| formula | space group | functional | result |
|---|---|---|---|
| K2Th2PuTe6 | C2/m | r2SCAN+rVV10 | Th magnetic moment 0.08 Bohr magnetons; Pu magnetic moment 5.36 Bohr magnetons |
| MnFe3 | Pmm2 | DFT (r2SCAN) | Mn magnetic moment 3.55 Bohr magnetons |
| Ag2PdF8 | P2_1/c | DFT (r2SCAN) | Ag magnetic moment 0.53 Bohr magnetons; Pd magnetic moment 0.06 Bohr magnetons |
| CsMnF4·2H2O | C2/c | r2SCAN+U | Mn magnetic moment 3.30 Bohr magnetons |
| Mg2HfCo9 | R-3m | DFT (r2SCAN) | Mg magnetic moment -0.10 Bohr magnetons; Hf magnetic moment -0.38 Bohr magnetons |
| KCuRu2O8 | R-3 | DFT (r2SCAN) | Cu magnetic moment -0.41 Bohr magnetons; Ru magnetic moment 0.51 Bohr magnetons |
| MnCuZn4 | P4/mmm | DFT (r2SCAN) | Mn magnetic moment 3.82 Bohr magnetons |
| Ti2VTe4 | C2/m | r2SCAN+rVV10 | Ti magnetic moment -0.72 Bohr magnetons; V magnetic moment 2.37 Bohr magnetons |
| Co2NiPt | Pmm2 | DFT (r2SCAN) | Ni magnetic moment 0.85 Bohr magnetons; Pt magnetic moment 0.36 Bohr magnetons |
| Ba12Zn6Al | Im-3 | DFT (r2SCAN) | Al magnetic moment 0.04 Bohr magnetons |
| Cu2C2N3H2Cl2 | Imma | DFT (r2SCAN) | Cl magnetic moment 0.07 Bohr magnetons |
| ZrFe4Au | F-43m | DFT (r2SCAN) | Zr magnetic moment -0.61 Bohr magnetons; Fe magnetic moment 2.64 Bohr magnetons; Au magnetic moment 0.05 Bohr magnetons |
| Sr2PuHfO6 | C2/m | r2SCAN+U | Pu magnetic moment 3.55 Bohr magnetons |
| Ba2CuZnFe2F14 | C2/c | r2SCAN+U | Cu magnetic moment -0.80 Bohr magnetons; Fe magnetic moment 4.06 Bohr magnetons |
| Cs2LiGdBr6 | Fm-3m | r2SCAN+rVV10 | Gd magnetic moment 6.96 Bohr magnetons |
| double perovskite La2MgRhO6 | - | DFT (r2SCAN) | Rh magnetic moment 0.51 Bohr magnetons |
| Fe3Co | P-1 | DFT (r2SCAN) | Co magnetic moment 1.95 Bohr magnetons |
| Na2U2SnSe6 | C2/m | r2SCAN+rVV10 | U magnetic moment 2.05 Bohr magnetons |
| Ba2SrAlGe2 | Ibam | DFT (r2SCAN) | Ba magnetic moment 0.08 Bohr magnetons; Sr magnetic moment 0.06 Bohr magnetons |
| VFe4Ga | C2/m | DFT (r2SCAN) | V magnetic moment -1.47 Bohr magnetons; Ga magnetic moment -0.08 Bohr magnetons |
| K2U2ZrSe6 | C2/m | r2SCAN+rVV10 | U magnetic moment 2.51 Bohr magnetons; Zr magnetic moment 0.25 Bohr magnetons |
| CrNi6Al | P4/mmm | DFT (r2SCAN) | Cr magnetic moment 2.32 Bohr magnetons |
| CoNi4Pt | Imma | DFT (r2SCAN) | Co magnetic moment 2.06 Bohr magnetons; Pt magnetic moment 0.30 Bohr magnetons |
| La8FeSn2 | C2/m | DFT (r2SCAN) | Fe magnetic moment 1.57 Bohr magnetons |